Simulation summary

alpha-GaN, indium–fluorine complex (In_Ga–Fᵢ), charge 0, spin 1/2, about C1 symmetry, nucleus: Ga with 4 N at 1.93 to 1.95 Å, 4.54 Å from the atom with the most spin | HSE (remark: this charge is never the stable one) | quadrupole coupling eQVzz/h of ⁶⁹Ga: 3.99 MHz | field-gradient asymmetry η: 0.30 | net spin on the atom (in its Voronoi cell): 0.005 electrons | net s spin on the atom (in its PAW sphere): 0.001 electrons | net p spin on the atom (in its PAW sphere): 0.004 electrons | net d spin on the atom (in its PAW sphere): 0.001 electrons
beta-Ga₂O₃, iron–nitrogen complex (Fe_Ga–N_O), charge +1, spin 5/2, on the Ga site with 6 O at a mean 2.00 Å and the O site with 3 Ga at a mean 1.87 Å, about Cs symmetry, nucleus: Ga with 3 O at 1.83 to 1.86 Å and 1 N at 1.96 Å, 3.39 Å from the atom with the most spin, mean of 2 alike | PBEsol on HSE06 geometries | quadrupole coupling eQVzz/h of ⁶⁹Ga: -20.2 MHz | net spin on the atom (in its Voronoi cell): 0.008 electrons